crystal, symmetry, system, method, remark, result
rutile SnO2, P42/mnm, "W migration by the vacancy mechanism, path: the lowest for long-range travel along one line, on Sn's site, paired with a vacancy of Sn, charge -2", DFT-r2SCAN, not checked against measurements, migration barrier at a hydrostatic volume change of -1.5% 4.005 eV; migration barrier at a hydrostatic volume change of +1.5% 3.953 eV; migration barrier at -2% biaxial strain in the (001) plane 4.008 eV; migration barrier at +2% biaxial strain in the (001) plane 3.770 eV; migration barrier at -1% strain under uniaxial stress along [100] in the most favourable orientation 3.890 eV; migration barrier at +1% strain under uniaxial stress along [100] in the most favourable orientation 3.871 eV
clean (110) surface of tungsten, -, "reaction [S]* + Ta(NMe2)5 → NMe2* + [S]Ta(NMe2)4* (Ta(NMe2)5 = pentakis(dimethylamido)tantalum) at a full inhibitor layer of butanethiol (bound by BuSH → C4H9* + S* + ½ H2; 2.7 per nm²), less one molecule per cell,, 1.48 nm² supercell, gas pressure 10 Pa", transition-state theory on optB88-vdW//r²SCAN+rVV10, "not checked against measurements; from a constrained structure, not a true saddle; with estimated vibrations", log10 of the rate constant of the reaction from the adsorbed state in s⁻¹ (250 °C) 1.0
gaseous RuClBr3, -, name: tribromochlororuthenium, CCSD(T)//ωB97X-D3(BJ), not checked against measurements, vertical ionization energy 9.08 eV; adiabatic ionization energy 9.12 eV; vertical electron affinity 2.97 eV
the gas-phase reaction HfCpCl3 + Si(OOH)(OSiH3)3 → Hf(OOSi(OSiH3)3)CpCl2 + HCl, -, second reactant: a molecular model of a hydroperoxide; surface modeled: silica, ωB97X-D3(BJ), -, Hf-Cl distance (reacting bond in the first reactant) 2.35 Å; Hf-Cl Mayer bond order (reacting bond in the first reactant) 1.10; Hirshfeld charge on the Hf in the first reactant 0.56 e; H-O distance (reacting bond in the second reactant) 0.97 Å; H-O Mayer bond order (reacting bond in the second reactant) 0.96
"oxygen vacancy in amorphous mixed In–Zn oxide, metal ratio In:Zn = 1:3", -, -, DD-PBE0, "a learned potential made the glass; not checked against measurements; leaves out sites that trap nothing; some of its traps are shallow in r2SCAN, and may ionise in a larger cell", "standard deviation over sites of the transition level (+2/0) 0.30 eV; standard deviation over sites of the transition level (+2/0, after any downhill hop at each charge) 0.28 eV; standard deviation over sites of the transition level (+2/0, with both charges kept at one site) 0.22 eV"
the reaction Mo(cyclo[CCHCHCHCH])* → Mo* + cyclo[CCHCHCHCH]* on Si-terminated Mo3Si(110), -, -, r²SCAN+rVV10//rev-vdW-DF2, this method puts whole depositions too far uphill, reaction energy (each species adsorbed separately) 1.78 eV
adsorbed NO on Si-terminated NiSi2(111), -, -, rev-vdW-DF2, this method missed its lab check on binding energies; the surface itself rearranges, harmonic free energy of adsorption at 10 Pa (200 °C) -0.35 eV; harmonic free energy of adsorption at 10 Pa (300 °C) -0.09 eV; harmonic free energy of adsorption at 10 Pa (400 °C) 0.17 eV
(110) surface of molybdenum with a 2×1 superstructure of oxygen in threefold hollows at half-monolayer coverage, -, "B atom (bonded to 4 H and B; 1.9 Å above the adsorbate-free surface's top heavy atom) of intact adsorbed B2H6, 0.89 nm⁻² coverage", r²SCAN ΔSCF on r²SCAN+rVV10 geometries, "its lab check passed, but had no case like this; at best metastable, as a reacted form is lower", "core-level B 1s binding energy (from the Fermi level, calibrated to one measured line) 190.03 eV"
gas-phase electron-impact dissociative ionization e + CoO(OH)2 → Co(OH)2⁺ + O + 2e, -, -, B2GP-PLYP-D3(BJ)//ωB97X-D3(BJ), not checked against measurements, thermochemical threshold energy at 0 K 11.03 eV
"aqueous conversion of [As(C2H4NO2)(OH)2] (seesaw, singlet, ligand bound by 1 amine N and 1 carboxyl O) to [AsO(C2H4NO2)] (trigonal pyramidal, singlet, ligand bound by 1 amine N and 1 carboxyl O)", -, "balanced by liquid water; ligand, in any protonation state: glycinate", ωB97M-V/SMD//B3LYP-D4 with no outer waters, not checked against measurements, standard Gibbs energy change at 25 °C 9.7 kJ/mol
"pseudomorphic Ti on bare WC(0001), ending in W", -, 2 monolayers, r²SCAN+rVV10, -, work function 4.22 eV; shortest distance from the first layer to substrate W 2.80 Å; magnitude of the top layer's Hirshfeld spin moment per atom 1.17 μB; top layer's d-band centre relative to the Fermi level 1.28 eV
amorphous In-Ga-Zn oxide (In:Ga:Zn = 3:1:2), -, "O atom (bonded to 2 In and 2 Zn; 2.48 Å from the defect) at an O vacancy holding one H (charge -1; as H on metal; the missing O was bonded to 2 In, 1 Ga and 1 Zn; nearest metals Ga at 1.9 Å, Zn at 1.9 Å, In at 2.1 Å, In at 2.3 Å and In at 3.7 Å)", DFT-r2SCAN, "such values missed their lab check; a learned potential made the glass; metals trap two of the electrons, and in HSE06 such forms are almost never as stable as charge +1", quadrupole coupling C_Q of ¹⁷O -2.51 MHz; field-gradient asymmetry η 0.52
"reaction SiH(SiH3)2-SiH3 + NH3 (Si-Si cleavage, aqueous, Si cluster model)", -, "1 M etchant, +3 explicit H2O, direct reaction, no adduct formed", r²SCAN-D4/SMD//B3LYP-D4, this method missed its lab check; the change with temperature is unreliable, "log10 of the Eyring rate per bond in s⁻¹ (80 °C, 1 mol/L of etchant) -10.1"
(0001) face of beta-Si3N4 carrying 6.0 silicon-hydrogen bonds and 6.0 NH groups per square nanometre, -, "reaction Si-H* + HfCl4 → Si-HfCl3* + HCl, 1.50 nm² periodic slab model", optB88-vdW//r²SCAN+rVV10, r2SCAN+rVV10 missed its lab check on barriers, activation barrier (from the adsorbed state) 2.27 eV; transition-state energy (relative to the separated reactants) 1.54 eV
amorphous phase of In-Ga-Zn-O with 10:1:1 cation stoichiometry, -, "O atom (bonded to 3 In and 1 Ga; 3.21 Å from the defect) at an O vacancy holding one H (charge +1; as H on metal; the missing O was bonded to 3 In; nearest metals In at 2.1 Å, In at 2.2 Å, In at 2.3 Å, In at 3.5 Å and In at 3.8 Å)", DFT-r2SCAN, "not checked against measurements; a learned potential made the glass; without the cell's charged background, about 0.2 eV higher per unit of positive charge; with the core hole its sign may differ", initial-state O 1s binding-energy shift (relative to its element's mean in the defect-free film) 0.52 eV; initial-state O 1s binding-energy shift (relative to the same atom without the defect) 0.09 eV
rutile TiO2 with 1 Al for Ti and 1 interstitial H in 8 formula units, -, "lowest arrangement found, (101) film clamped to the lattice of RuO2, space group P1", DFT-PBEsol, not checked against measurements; for one orientation of the dopants, "lowest zone-center optical phonon (25-atom cell, no LO-TO splitting) 48 cm-1; highest zone-center optical phonon (25-atom cell, no LO-TO splitting) 3062 cm-1"
wurtzite CdSe, P63mc, "W on Cd's site, in the growth that favours it most, with chemical potentials relative to the elements of 0 eV for W and -0.53 eV for Cd", r²SCAN+rVV10 with HSE06 band edges, an unsure finite-size correction; not checked against measurements, formation energy with Fermi level at valence band top (charge +4) 1.19 eV; formation energy with Fermi level at valence band top (charge +3) 0.95 eV
amorphous Al2O3 with 7.2 OH per nm², -, "(tert-butyl)phosphine adsorbed, 1.11 nm² cell", optB88-vdW//r²SCAN+rVV10, not checked against measurements; one patch of a glass that a learned potential made; the slab has a lower form, molecular adsorption energy (negative if bound) -1.03 eV
α-cristobalite SiO2(101) with 4.9 single silanols per nm², -, "C atom (in CH3Cl3Mo; bonded to 3 H and Mo) of the adsorbed product of the step O-MoCl4* + AlMe3 → O-MoMeCl3* + AlMe2Cl (earlier: MoCl5 binds at O-H and loses Cl as HCl), coverage 0.61 per nm²", PBEsol ΔSCF on r²SCAN+rVV10 geometries, "its lab check passed, but had no case like this; the product may have lower forms", "core-level C 1s binding energy (from the vacuum level of the adsorbate-free surface, calibrated to one measured line) 290.03 eV"
gaseous [Sr(NEtMe)2]2, -, -, PBE0-D3(BJ), -, shortest Sr-N distance (centre to ligand) 2.334 Å; longest Sr-N distance (centre to ligand) 2.738 Å; intrinsic atomic orbital charge on the central Sr 1.80 e; Bader charge on the central Sr 1.54 e; distance between the two central atoms 3.259 Å
surface decomposition of CH3C* to CH2C* + H* on the Al termination of θ-CuAl2(001), -, -, rev-vdW-DF2, the surface itself rearranges, C-H distance in the transition state (breaking bond) 1.88 Å; magnitude of the transition state's imaginary frequency (rigid slab) 467 cm-1; net Bader charge on the adsorbate in the transition state -2.27 e; zero-point correction to the forward barrier -0.19 eV
gaseous n-C6H14, -, name: hexane, ωB97M-V//ωB97X-D3(BJ), -, C 2p share of the orbital emptied by vertical ionization 89 %; H 1s share of the orbital emptied by vertical ionization 9 %; root-mean-square radius of the orbital emptied by vertical ionization 2.4 Å
Si, -, "point defect Pd_i, in the lowest-energy configuration along its migration path", DFT-PBEsol, the same calculation in r2SCAN missed its lab check, isotropic principal value of the elastic dipole (positive if it expands the crystal) (charge 0) 4.2 eV
amorphous TiO2 film surface with an areal OH density of 4.1/nm², -, "reaction [C4H12NSi]* + Ru(tmm)(CO)3 → [C4H12NSi]Ru(tmm)(CO)2* + CO (Ru(tmm)(CO)3 = tricarbonyl(trimethylenemethane)ruthenium) at a full inhibitor layer of bis(dimethylamino)dimethylsilane (bound by SiMe2(NMe2)2 + H* → SiC4H12N* + C2H7N; 2.0 per nm²), 1.46 nm² periodic slab model", r²SCAN+rVV10, an unconfirmed saddle; one patch of a glass that a learned potential made, Bader charge of the reacting N atom at the transition state -1.46 e; Bader charge of the reacting Ru atom at the transition state 0.87 e; Bader charge of the reacting C atom at the transition state 1.13 e